When the recoil ejection of OH from the surface of hydroxylated monoclinic HfO2(001), with 7.6 bridging OH per nm² (OH launched as a whole with 7.952 eV along the outward normal, its O having 2 bonds to surface Hf and lying 0.51 Å below the outermost atom, 1.06 nm² surface cell, T = 0 K, single trajectory) is calculated with r2SCAN molecular dynamics, the maximum attractive force on the departing OH is 3.24 eV/Å, the vertical displacement of OH at maximum force is 0.80 angstrom, the outgoing polar angle θ_out of OH at the point of escape is 16 °, the in-plane COM kinetic energy of the outgoing OH as it escapes the surface is 0.13 eV, the internal (rotational + vibrational) kinetic energy of the ejected OH as it comes clear is 0.06 eV and the slab kinetic energy at the moment of OH escape is 0.52 eV.